Computed values

formula & space group & theory & hyperbolic bandwidth [eV] & average interband ε₂ between 800 and 2500 nm \\
\hline
SnAl$_3$Pt$_4$Ca$_2$ & P$\bar{4}$m2, #115 & r²SCAN & 0.00 & 41 \\
La3Y2Se6 & R-3m & r2SCAN+rVV10 & 0.36 & 14 \\
Al$_6$IrBa & P4/mmm, #123 & r²SCAN & 0.00 & 36 \\
LaCu2As2O4Te2 & C2/m & r²SCAN & 0.74 & 3.5 \\
Ca2Mg6Zn3 & P-62m & r²SCAN & 0.00 & 45 \\
GaPt$_2$Ca$_2$ & Immm, #71 & r²SCAN & 0.00 & 27 \\
CuPtYLa & Amm2, #38 & r²SCAN & 0.00 & 35 \\
Ti$_5$CN$_4$ & R$\bar{3}$m, #166 & r²SCAN & 0.00 & 12 \\